With rev-vdW-DF2, we obtain for Ru(CO)2 adsorbed on Ru(10-11) a Bader charge on the adsorbate (net) of -0.93 e, a ΔΦ_ads at an area of 0.93 nm² per adsorbate of 0.07 eV and a top harmonic vibrational frequency of the adsorbed species of 1436 cm-1.